At the PBE level, EuSn3 [P4/mmm, no. 123] shows a total magnetic moment per atom of 0.00 Bohr magnetons per atom. At the PBEsol level, RhCoAu2 [C2/m] shows a total magnetic moment per atom of 0.62 Bohr magnetons per atom. According to PBEsol, Pb2FeNbO6 [P4/mmm, no. 123] (on the lattice of Ba2FeNbO6) has a total magnetic moment per atom of 0.41 Bohr magnetons per atom. According to r2SCAN, CuZr [Pm-3m, no. 221] (remark: doubtful) has a total magnetic moment per atom of 0.40 Bohr magnetons per atom. According to PBE, CuMnP [P4/nmm] (-2.4% uniaxial strain along [100]) has a total magnetic moment per atom of 0.00 Bohr magnetons per atom. Experimentally, Ni0.75Pt0.25 (alloy) has a saturation moment per atom of 0.44 μB. According to PBEsol, Ni3Pt [Imm2, no. 44] has a total magnetic moment per atom of 0.57 Bohr magnetons per atom. At the AM05 level, Fe5Rh4Cu [P4/m] shows a total magnetic moment per atom of 1.95 Bohr magnetons per atom. At the PBE level, Mn3Fe3GaGe [P4mm] shows a total magnetic moment per atom of 1.49 Bohr magnetons per atom. According to LDA, Mn2Sb2Te5 [P-3m1, no. 164] (+3% shear strain between [1-100] and [0001]) has a total magnetic moment per atom of 1.09 Bohr magnetons per atom. At the HSE06 level, Sr2TiMnO6 [P4/mmm, no. 123] (+1.6% biaxial strain in the (001) plane) (remark: not the ground state) shows a total magnetic moment per atom of 0.31 Bohr magnetons per atom. According to LDA, titanium(III) nitride (on the lattice of ScN) has a total magnetic moment per atom of 0.00 Bohr magnetons per atom. At the optB86b-vdW level, TaVSe5 [I4mm, no. 107] (on the lattice of TaNbSe5) shows a total magnetic moment per atom of 0.12 Bohr magnetons per atom. At the PBE level, YCr5Fe7 [Imm2, no. 44] (+2% biaxial strain in the (001) plane) (remark: doubtful) shows a total magnetic moment per atom of 0.64 Bohr magnetons per atom. According to HSE06, MnSnSe3 [R3, no. 146] (+1% uniaxial strain along [0001]) has a total magnetic moment per atom of 0.76 Bohr magnetons per atom. According to rev-vdW-DF2, VMoTe4 [P-6m2, no. 187] (on the lattice of WMoTe4) has a total magnetic moment per atom of 0.15 Bohr magnetons per atom. As measured, Co (P63/mmc) has a saturation moment per atom of 1.72 μB (bulk). At the r2SCAN level, hcp Co [P63/mmc] shows a total magnetic moment per atom of 1.74 Bohr magnetons per atom.